DFT results

Q: What does RPBE//rev-vdW-DF2 give for the reaction Rh(C2H4)2(Cp)* → Rh(cyclo[CCHCHCHCH])(C2H4)2* + H* on Rh(111) precovered with 1.3 (Cp) per nm² (1.57 nm² cell) (remark: any barrier to entering the layer is left out)?
A: The TS energy vs. gas-phase reactant is 1.15 eV.

Task: estimate the r²SCAN result for the (10-10) face of SiC (P6_3mc, hexagonal) (4H polytype, 16.0 Å slab, relaxed in the 1×1 cell, cut between atomic planes 0.89 Å apart, with Si and C outermost on both sides) (remark: may be a surface state).
Answer: E_vac − E_HOMO 5.23 eV

Q: What does r²SCAN give for WSi2 (I4/mmm, tetragonal) (C11b structure, under a constant hydrostatic pressure of 8 GPa, in tension along [001], other stresses relaxed, stress and strain counted from the hydrostatic state) (remark: past the first instability in r2SCAN)?
A: The true axial stress σt under 10% tensile strain is 38.8 GPa, the true axial stress σt under 12.5% tensile strain is 42.9 GPa, the true axial stress σt under 15% tensile strain is 44.9 GPa, the true axial stress σt under 17.5% tensile strain is 45.9 GPa, the true axial stress σt under 20% tensile strain is 45.5 GPa and the true axial stress σt under 22.5% tensile strain is 44.5 GPa.

Q: What does RPBE on r2SCAN geometries give for the complex stacking fault on (111) in Al3Sc (Pm-3m, cubic) (with a shift of 1/6[11-2]) (remark: the same calculation in r2SCAN missed its lab check)?
A: The planar fault energy is 453 mJ/m².

Task: estimate the GGA-PBEsol result for (21-31) twin in hcp Ru doped with H at the boundary (one solute atom per 0.93 nm²) (remark: the same calculation in r2SCAN missed its lab check).
Answer: min E_seg vs. interstitial solute in bulk Ru (E_seg < 0: segregation favored) -0.42 eV

Task: estimate the r2SCAN + transition-state theory with r2SCAN vibrations result for a vacant Ti site (Va_Ti) in Al2Ti (Cmmm, orthorhombic) (with the a axis shorter than b) (remark: this method missed its lab check on diffusion in compounds; a lower path may exist; uses lower magnetic states in which it wasn't relaxed).
Answer: log10 of the defect diffusion coefficient along the c axis in cm²/s at 300 °C -30.1

Task: estimate the ωB97M-V//ωB97X-D3(BJ) result for gaseous Co(C2Me2)(CO) (name: (2-butyne)(carbonyl)cobalt) (remark: not checked against measurements; a ground state's spin is unsure).
Answer: electron affinity E(optimized neutral) − E(optimized anion) 0.64 eV

Q: What does HSE give for an interstitial Mo atom (Mo_i) in zinc-blende GaSb (remark: an unsure finite-size correction; a lower state may be missing; this method missed its lab check on levels)?
A: The ZPL energy for electron capture by the +1 charge state is 0.48 eV, the Franck–Condon relaxation energy on electron trapping by the +1 charge state is 0.10 eV, the mean phonon energy ħω for electron capture at q = +1 is 18 meV, the lower limit of the Huang-Rhys parameter for electron capture at q = +1 is 5.6, the classical electron capture barrier ΔEb (initial charge +1) is 0.35 eV and the free-to-bound emission peak (radiative electron capture, initial q = +1) is 0.37 eV.

Q: What does PBEsol (partly with r2SCAN force constants) + T-matrix and Boltzmann transport give for a Rh substitutional (Rh_Ge) in diamond-cubic Ge (charge -1, no free-carrier scattering) (remark: the same calculation in r2SCAN missed its lab check on dopants that give free carriers; rough, as its electronic state depends on the k-points; the host's gap nearly or wholly closes in this functional; the force constants are rough; sensitive to a small gap between the defect's levels)?
A: The κL at room temperature with 1 × 10¹⁷ defects/cm³ is 49.2 W/(m·K), the κL at room temperature with 1 × 10¹⁸ defects/cm³ is 45.6 W/(m·K), the κph (T = 300 K, n_def = 1 × 10¹⁹ cm⁻³) is 34.9 W/(m·K), the lattice heat conductivity for 1 × 10²⁰ defects per cubic centimetre at room temperature is 17.4 W/(m·K) and the phonon thermal conductivity at room temperature and a defect density of 1 × 10²¹ cm⁻³ is 5.06 W/(m·K).

Q: What does B2GP-PLYP-D3(BJ)//ωB97X-D3(BJ) give for the gas-phase EI fragmentation SiHFBrI + e⁻ → [SiHBrI]⁺ + F + 2e⁻ (remark: not checked against measurements)?
A: The thermochemical threshold at 0 K is 13.78 eV.

Task: estimate the r²SCAN result for an H atom (neighbours Ga at 1.61 Å (which has 3 O), In at 2.08 Å (5 O); nearest O at 2.65 and 2.67 Å) at an O vacancy holding one H (charge 0; as H on metal; the missing O was bonded to 2 In, 1 Ga and 1 Zn; nearest metals In at 1.9 Å, In at 2.0 Å, In at 2.6 Å, In at 2.8 Å and Ga at 3.4 Å) in a-In–Ga–Zn–O with cation ratio In:Ga:Zn = 2:3:1 (remark: a learned potential made the glass; this form is never the stable one in HSE06).
Answer: l = 0 component of the spin population in the atom's PAW augmentation sphere 0.003 electrons

Task: estimate the ωB97X-D3(BJ) result for gaseous HfBr3 (name: hafnium tribromide).
Answer: hafnium–bromine distance (centre to ligand) 2.467 angstrom and angle Br-Hf-Br 120 °

Q: What does r2SCAN+rVV10 give for CO on the bare p(2×2)-reconstructed Si(100) surface with buckled dimers (coverage 0.85 per nm², intact)?
A: The energy cost of deforming the surface to its adsorbed geometry is 0.13 eV, the E(adsorbate in adsorbed geometry) − E(relaxed free adsorbate) is 0.01 eV, the ΔE_int of the deformed adsorbate and slab is -1.20 eV, the Ec^nl contribution to E_ads is -0.11 eV, the change in zero-point vibrational energy on adsorption is 0.07 eV and the maximum harmonic frequency of the adsorbate is 2087 1/cm.

Task: estimate the r2SCAN-D4//PBE0-D3(BJ) result for the gas-phase reaction RuCpEt(CO)2 + H2O → RuEt(OH)(CO)2 + CpH (remark: not checked against measurements).
Answer: heat of reaction at 298 K (ΔH, negative if exothermic) 156.2 kJ mol⁻¹

Task: estimate the GGA-PBEsol result for oxygen diffusion in the Mo lattice (remark: the same calculation in r2SCAN missed its lab check).
Answer: energy of substitutional O relative to the lowest-energy O configuration there 0.21 eV and ΔE(O_i) relative to the most stable O state there 0.00 eV

Q: What does PBE0-D3(BJ)/SMD//B3LYP-D4 with 12 explicit outer waters give for the aqueous equilibrium [Sn(H2O)6]⁴⁺ + Cl⁻ ⇌ [SnCl(H2O)5]³⁺ + H2O (remark: the same calculation in ωB97M-V/SMD missed its lab check; the method's mean absolute error on like measurements is 2.2 log units)?
A: The log10 of the association constant at 25 °C is 4.7.